DFT results

PBEsol run on Al₂As₅B₂In in R3m (remark: without LO-TO splitting) finished: highest optical phonon frequency at Γ = 624 cm⁻¹
PBEsol run on NbMoO4 in I-4m2, neutral O vacancy (next to 2 Mo and 1 Nb), 30-atom cell, from the pure elements finished: defect formation energy = 5.4 eV
r2SCAN+SOC run on ScPd2Ga in P63/mmc (remark: doubtful: it includes the strain energy of another functional's geometry) finished: formation energy per atom = -0.9 eV per atom
PET-OMAD-S (machine-learned potential) run on Au₂BaMgZn in I4̄m2, (100) slab, 8.7-Å-thick slab finished: surface energy γ = 0.7 J m⁻²
r2SCAN run on Al₁₁Co in P3̄m1, substitutional nickel impurity at the cobalt site (Ni_Co), 1 out of 4 (remark: doubtful) finished: substitution energy E_sub = -0.4 eV
r2SCAN run on Al₃Ga₃N₅P in P1 finished: computed Eg = 2.3 eV
PET-MAD-S 1.6 (machine-learned potential) run on Mo₄Ta₂TiW₂ in C2/m finished: lowest zone-center optical phonon frequency (negative if imaginary) = 104.4 cm⁻¹
PBEsol run on CoPt₄ in I4/mmm, neutral platinum-on-cobalt antisite (Pt_Co), 25-atom supercell, Co-rich conditions finished: defect formation energy = 0.4 eV
PBEsol run on CsNbO₈P₂ in C2/m, neutral phosphorus self-interstitial (Pᵢ), supercell of 36 atoms finished: largest host-atom relaxation distance = 1.424 angstrom
SCAN+rVV10 run on manganese in Cmcm finished: density of states N(E) averaged over approximately EF ± 0.4 eV = 1.213 states/eV per atom
r2SCAN run on Br₆Cs₂MnSr in P3̄m1, neutral strontium self-interstitial (Srᵢ), supercell of 30 atoms (remark: doubtful: the moment doesn't fit the electron count, so bands are partly filled on this k-mesh) finished: total magnetization of the cell = 13.25 μB, largest local spin magnetic moment μ_spin = 4.371 μB
MACE-MPA-0 (machine-learned potential) run on Ga₄Pd₈Y in C2/m, substitutional tin impurity at the gallium site (Sn_Ga), 1 out of 8 finished: substitution energy E_sub = 0.7 eV
r2SCAN+D4 run on AuFrSe in Cmcm, (100) slab, 14.6-Å-thick slab finished: CBM depth below vacuum = 2.2 eV
r2SCAN run on Cu₄MnS₅ in I4̄, (100) slab, 16.2-Å-thick slab finished: density of states N(E) averaged over approximately EF ± 0.2 eV = 0.663 states/eV per atom, spin polarization near the Fermi level = 23.39 %, largest local spin magnetic moment μ_spin = 3.590 μB
HSE12 run on stillwellite-type barium borophosphate finished: computed width of the largest electronic gap close to EF = 8.092 eV, computed E_LUMO − E_HOMO = 8.092 eV
r2SCAN+SOC run on Al₈Cu₃Ru in Pm3̄m, substitutional lithium impurity at the copper site (Li_Cu), 1 out of 6 finished: density of states N(E) averaged over approximately EF ± 0.4 eV = 0.392 states/eV per atom